We ran B3LYP-D4/C-PCM on the transition state in the aqueous cleavage of the B-O bond of [BF3-OSiH3]⁻ (a cluster model of borosilicate glass) by water (3 further explicit waters, in pure water, direct path with no adduct; at this point: B-O forms and B-O breaks) and found that its B-O distance (bond to the leaving group) is 2.573 Å, its magnitude of the imaginary frequency is 244 cm-1, its B-O distance (forming bond) is 2.253 Å and its angle between the forming bond and the bond to the leaving group is 179 degrees.